Simulation summary

compound  symmetry  theory  result
Cl6MnPa  No. 162  r2SCAN+U+rVV10  shortest Mn–Cl distance 2.56 Å; shortest Pa–Cl distance 2.65 Å
InSnCl3  R-3  r2SCAN+rVV10  volume 30.3 A^3/atom
Al4Ga4Y3  No. 71  r2SCAN meta-GGA  ρλ along the worst axis 25.3 ×10⁻¹⁶ Ω m²
As4PY5  No. 87  r2SCAN meta-GGA  plasma frequency 1.73 eV; √⟨v_F²⟩ 6.09 ×10⁵ m/s; ρ·λ 102 ×10⁻¹⁶ Ω m²; lowest plasma frequency ω_p 1.72 eV; ħω_p (max) 1.73 eV; figure of merit ρλ along the optimal transport axis 101 ×10⁻¹⁶ Ω m²
BiCl6CsPb  No. 149  r2SCAN+rVV10  m*_DOS (electrons) 0.92 mₑ; effective density of states in the conduction band at 300 K 2.2e+19 per cm³; energy separation to the next conduction band 0.57 eV; hole effective mass m_p* 19 mₑ; hole density-of-states effective mass 18 mₑ; effective density of states in the valence band at 300 K 1.9e+21 per cm³
F6Li2NaV  No. 146  r2SCAN+U  calculated min. direct gap 1.93 eV
Ag4AlZn8  No. 25  r2SCAN meta-GGA  ΔH_f 0.01 eV/atom
tetragonal chalcocite (dicopper sulfide)  -  r2SCAN meta-GGA  C11 151 GPa; C12 89.7 GPa; C13 82.6 GPa; C33 121 GPa; C44 41.7 GPa; C66 25.8 GPa